{"compound": "hexagonal LuV2", "space_group": "P6/mmm", "system": "at the lattice parameters of UV2", "method": "PBEsol+SOC", "density of states within about 0.2 eV of the Fermi level [states/eV per atom]": 1.821}
{"compound": "tetragonal GdBi2O4Cl", "space_group": "P4/mmm", "system": "-2% biaxial strain parallel to (001)", "method": "PBEsol", "strain normal to the (001) plane [%]": 1.519}
{"compound": "orthorhombic MnFeGe", "space_group": "Pmmn", "system": "+2.4% biaxial strain parallel to (001)", "method": "LDA (VWN)", "computed band gap [eV]": 0.00}
{"compound": "orthorhombic CoNiAl2", "space_group": "Pmma", "system": "(010) in-plane biaxial strain of +2%, no out-of-plane cell relaxation", "method": "PET-OMat-S (machine-learned potential)", "energy relative to the unstrained cell [meV/atom]": 9.999, "mean in-plane stress, positive in tension [GPa]": 6.465}